the loss of one F atom from adsorbed CF3 to the Rh(211) surface, leaving CF2* and F* was studied in r²SCAN+rVV10//rev-vdW-DF2 (remark: the same calculation in rev-vdW-DF2 missed its lab check; the slab's lower magnetic state isn't used), where its forward activation barrier from the adsorbed reactant equals 0.25 eV.
Intact adsorbed ZrCl4 on bare m-HfO2(-111) surface (0.76 nm⁻² coverage) was studied in r²SCAN on r²SCAN+rVV10 geometries (remark: partly dissociated, with a bond stretched by over 18%), where its vacuum-level shift upon adsorption (vs. the adsorbate-free surface) equals 0.79 eV.
the third transition state in the aqueous cleavage of the Si-N bond of Si(NH2)3-NHCH3 (a cluster model of SiCN) by F⁻ (3 further explicit waters, etchant at 1 mol/L, associative path; at this point: Si-N breaks) was studied in B3LYP-D4/C-PCM, where its distance between the central Si and the leaving N equals 3.074 Å and its imaginary frequency (absolute value) equals 60 1/cm.
the step in which adsorbed Al(C2H5)2 and adsorbed IrF6 react to give adsorbed Al(C2H5)2F and adsorbed IrF5 on Al/Ir-terminated IrAl(110) was studied in harmonic transition-state theory on optB88-vdW//rev-vdW-DF2 (remark: the same calculation in rev-vdW-DF2 missed its lab check on barriers; the surface itself rearranges), where its log10 of the site-normalized forward rate constant in s⁻¹ at unit coverages, 200 °C equals 12.4, its log10 of the site-normalized forward rate constant in s⁻¹ at unit coverages, 300 °C equals 12.7 and its log10 of the site-normalized forward rate constant in s⁻¹ at unit coverages, 400 °C equals 13.0.
the elementary step Al(N(CH3)2)I2* → N(CH3)2* + AlI2* on Al3Ti(110) with Al termination was studied in harmonic transition-state theory on rev-vdW-DF2 (remark: this method missed its lab check on barriers), where its log10 of the forward rate coefficient in s⁻¹ at 200 °C equals 4.8, its log10 of the forward rate coefficient in s⁻¹ at 300 °C equals 6.4, its log10 of the forward rate coefficient in s⁻¹ at 400 °C equals 7.4, its log10 kb (s⁻¹ per site, unit coverages) at 300 °C equals 7.5 and its log10 of the reactive uptake coefficient per gas-surface collision at T = 300 °C equals 0.0.
The reaction GaCl3(TMEDA)* + 3 H* (on O) → Ga vacancy holding 3 H + GaCl3(TMEDA)(g) (TMEDA = tetramethylethylenediamine) at a top Ga atom (originally bonded to 3 O) on clean (010) facet of β-Ga2O3 (1.37 nm² surface cell) was studied in RPBE//r²SCAN+rVV10 (remark: not checked against measurements; a state may be metastable; the surface is metastable, as it has a lower form), where its energy change on desorption of the etch product equals 0.16 eV.
Within scalar-relativistic r²SCAN, the Sr + Bi system (two neutral atoms in free space) (spin treatment: unrestricted, state: lowest found) is found to have a number of excess majority-spin electrons at a distance of 1.5 Å of 1, a number of excess majority-spin electrons at a distance of 1.6 Å of 1, a number of excess majority-spin electrons at a distance of 1.8 Å of 1, a number of excess majority-spin electrons at a distance of 2 Å of 1, a number of excess majority-spin electrons at a distance of 2.2 Å of 1 and a number of excess majority-spin electrons at a distance of 2.4 Å of 1.
A complex of the H interstitial and the F interstitial in InGaZnO4 (No. 10) (Ga and Zn ordered in rows, charge 0, C1 symmetry, local vibrational mode: the 4th highest of 6, mostly of atoms other than the defect's H and F) was studied in DFT-r2SCAN, where its fractional contribution to the mode's kinetic energy from the larger contributor of 2 oxygen atoms 2.31 Å from the defect's fluorine equals 0.77, its KE(defect F)/KE(mode) equals 0.08 and its fraction of the mode's kinetic energy on an O atom 2.31 Å from the defect's F (smaller fraction of 2 such atoms) equals 0.04.
the gas-phase dissociation CrO2I2⁺ (rearranged) → CrO2I⁺ + I was studied in ωB97M-V//ωB97X-D3(BJ) (remark: not checked against measurements; unsure, as CCSD(T) disagrees; the double hybrid and the other functionals disagree; includes a large, rough spin-orbit shift; a ground state's spin is unsure; spin-contaminated), where its ΔE_diss(0 K) equals 1.95 eV.
Within DFT-PBEsol, interstitial C at the NiAl(110)/Ru(0001) coincidence interface (one impurity atom per 0.93 nm², near-coincidence match of 8:15 surface cells, in-plane rotation 30°, misfit accommodated by straining the ruthenium -0.2% and -2.2%) (remark: the same calculation in r2SCAN missed its lab check; an idealized interface, with no sites tried inside the Ru; the conductor would break within itself first) is found to have a Rice-Wang strengthening energy per solute atom (positive = strengthening, negative = embrittling), solute remaining on the Ru surface of -0.34 eV.
the aqueous reaction HF + H13FSi9 (SMILES F[Si]12[SiH2][SiH]3[SiH2][SiH]([SiH2][SiH]1[SiH2]3)[SiH2]2) → H14F2Si9 (SMILES F[Si]1(F)[SiH2][SiH]2[SiH2][SiH2][SiH2][SiH]([SiH2]2)[SiH2]1) (1 molar in pure water, molecules treated as undissociated, explicit solvent omitted) was studied in ωB97M-V/C-PCM//B3LYP-D4 (remark: checked against only a few measurements), where its free energy of reaction ΔGr (T = 25 °C) equals -104.7 kJ/mol.
CrB-type YSi (No. 63) ((011) single crystal, in-plane transport perpendicular to [100], fully diffuse surface scattering (p = 0)) was studied in r²SCAN + a Boltzmann size-effect model (remark: not checked against measurements; its bulk resistivity comes from a calculation that missed its lab check), where its thin-film resistivity at 295 K and 5 nm thickness equals 84.3 uOhm cm, its thin-film resistivity at 295 K and 10 nm thickness equals 58.8 uOhm cm and its thin-film resistivity at 295 K and 20 nm thickness equals 46.1 uOhm cm.
a free-standing Hf0.5Zr0.5O2 slab (parent phase: polar orthorhombic Pca21, orientation: (001), cation layers: 4) (polar axis along c, alternating Hf/Zr layers, uptake of 2 H2O per 26 Å² on each face, face polarity labels taken from the as-cut slab) was studied in one-shot HSE06 on r²SCAN+rVV10 orbitals and geometries (remark: not checked against measurements; the film left that phase as it relaxed, and what it became depends on the search), where its slab energy in excess of the bulk crystal and free H2O at 0 K, divided by the total area of both surfaces equals -0.121 J/m2 and its E_form from bulk monoclinic P21/c and free molecular H2O at 0 K equals 17.0 meV per cation.
Within r²SCAN + SOC + Boltzmann transport with a constant mean free path, famatinite-type Cu3SbSe4 (after r2SCAN structural relaxation) (remark: the same calculation in r2SCAN missed its lab check) is found to have an ordinary low-field Hall coefficient RH for B ∥ a at 295 K (negative for electrons) of 17.8 ×10⁻¹⁰ m³/C, an ordinary weak-field Hall coefficient at 295 K with the field along the c axis (negative for electron-like carriers) of -4.29 ×10⁻¹⁰ m³/C and an orientationally averaged weak-field ordinary Hall coefficient at 295 K of 10.4 ×10⁻¹⁰ m³/C.
Within ωB97M-V//ωB97X-D3(BJ), the SiOCl + Br⁻ channel of DEA to gaseous SiOClBr (remark: not checked against measurements) is found to have a 0 K thermochemical threshold energy of 0.32 eV.
Y on Si's site in β-Si3N4 (P63/m) (charge -2, spin 1/2, about Cs symmetry, nucleus: N with 2 Si at 1.62 to 1.65 Å and 1 Y at 2.11 Å, 2.11 Å from the atom with the most spin, mean of 2 alike) was studied in DD-PBE0 on HSE06 geometries (remark: this charge is never the stable one), where its ¹⁴N isotropic hyperfine coupling constant equals 10.0 MHz, its ¹⁴N anisotropic hyperfine constant b (A∥ = a + 2b) equals 1.10 MHz and its atomic spin population (Voronoi partitioning) equals 0.039 electrons.
the loss of one Cl atom from adsorbed BHCl to the Mo(110) surface, leaving BH* and Cl* was studied in RPBE//rev-vdW-DF2 (remark: not checked against measurements), where its energy of reaction with all species adsorbed separately equals -0.65 eV.
Within PBE0-D3(BJ), the gas-phase reaction ZrEt(OMe)3 → ZrH(OMe)3 + C2H4 (remark: not checked against measurements) is found to have a ΔH_rxn at 298 K of 130.4 kJ/mol and a reaction entropy at 298 K and 1 bar of 140 J/(mol K).
Within r²SCAN+rVV10, a C atom (bonded to O and W; one of 3 alike) of intact adsorbed W(CO)6 on bare RuAl(110) (coverage 1.00 per nm²) (remark: at best metastable, as a reacted form is lower) is found to have an internuclear distance of the carbon-oxygen bond of 1.14 Å, an internuclear distance of the carbon-tungsten bond of 2.02 Å and a height relative to the topmost heavy atom of the surface before adsorption of 3.9 Å.
the H + B system (two neutral atoms in free space) (lowest electronic state found, classical scattering, repulsive part of the potential, vs. center-of-mass energy) was studied in scalar-relativistic r²SCAN (remark: not checked against measurements), where its momentum-transfer cross section at 100 eV equals 0.352 Å², its momentum-transfer cross section at 300 eV equals 0.108 Å² and its momentum-transfer cross section at 1000 eV equals 0.0222 Å².
Within rev-vdW-DF2 with HSE06 band edges, the C interstitial in rhombohedral Sb2Te3 (each chemical potential set to the energy per atom of the pure element) (remark: an unsure finite-size correction; a lower state may be missing; not checked against measurements) is found to have a defect formation energy at mid-gap of 3.24 eV and a thermodynamically stable charge state at EF = E_VBM + Eg/2 of -2 e.
Within DFT-r2SCAN, a H substitutional on O in rhombohedral YOF (remark: this charge state isn't settled; may be far off, from a poor partition) is found to have a net atomic charge of H from Bader analysis, defect charge state -2 of -0.70 e and a net atomic charge of H from Bader analysis, defect charge state -3 of -0.69 e.
gaseous AlMe(OtBu)⁻ (anion of: (tert-butoxo)(methyl)aluminium) was studied in ωB97M-V//ωB97X-D3(BJ), where its multiplicity of the electronic ground state equals 1.
The O self-interstitial in alpha-Al2O3 (charge state -2, C2 symmetry) was studied in RPBE at r²SCAN's lattice, where its average O–Al bond length (3 bonds of the defect O, 80-site supercell, single k-point) equals 1.882 Å.